## M-phase (P21/c) ZrO$_2$ (110) film with 8 layers of metal ions and vacuum on both sides, with 3 HCl taken up on each face per 39 Å² cell
r²SCAN on r²SCAN+rVV10 geometries results
remark: not checked against measurements
γ$_{surf}$ (mean of both faces, relative to the crystal and free HCl at 0 K): -0.26 J/m²
formation energy relative to monoclinic P21/c bulk and gas-phase HCl at 0 K: -79.0 meV per cation
[E(slab + n HCl) − E(bare slab) − n E(HCl)]/n: -1.407 eV

## a free-standing (111) film of 5 cation layers cut from polar orthorhombic (Pca21) HfO2, polar axis c, 1×2 cell, with 1 × (O²⁻ added on the positive face and O²⁻ taken off on the negative face) per 90 Å² cell
r²SCAN on r²SCAN+rVV10 geometries results
remark: not checked against measurements
γ$_{surf}$ (mean of both faces): 1.44 J/m²
ΔE vs. bulk monoclinic (P21/c): 465.0 meV per cation
relative energy of the parent bulk polymorph, referenced to bulk monoclinic P21/c: 61.7 meV per cation
reaction energy per pair of charges placed on the surfaces, relative to the clean slab (negative if favourable): -0.707 eV
ΔE$_{vac}$ (P+ surface minus P− surface): 0.25 eV

## a free-standing (001) film of 6 cation layers cut from tetragonal (P42/nmc) Hf0.5Zr0.5O2, indexed on a 3.6 × 3.6 × 5.2 Å cell, Hf and Zr in alternate planes, with 2 HCl taken up on each face per 26 Å² cell
one-shot HSE06 on r²SCAN+rVV10 orbitals and geometries results
remark: not checked against measurements
γ$_{surf}$ (mean of both faces, relative to the crystal and free HCl at 0 K): -0.08 J/m²
formation energy relative to monoclinic P21/c bulk and gas-phase HCl at 0 K: 105.3 meV per cation
relative energy of the parent bulk polymorph, referenced to bulk monoclinic P21/c: 125.5 meV per cation
[E(slab + n HCl) − E(bare slab) − n E(HCl)]/n: -1.099 eV

## freestanding anatase (I41/amd) TiO$_2$ (112) slab with 6 cation layers, in-plane lattice relaxed, with areas as cut, bare
r²SCAN on r²SCAN+rVV10 geometries results
remark: not checked against measurements
γ$_{surf}$ (mean of both faces): 0.98 J/m²
abs. face-to-face vacuum-level offset: 0.00 eV